Task: estimate the PBEsol result for Hf2NbTiO8 (space group P-42m) (remark: doubtful: the run may have ended in a false, metastable or unconverged electronic or spin state).
Answer: magnetic moment per atom 0.00 μB per atom